Ta4Ru [I4/m] by DFT (PBEsol) (remark: without LO-TO splitting) => ω_max(Γ) 200 cm⁻¹